DFT results

Q: What does r²SCAN+U give for the strontium cobalt oxide SrCo4O8 (C2/m)?
A: The average volume per atom is 12 Å³ per atom.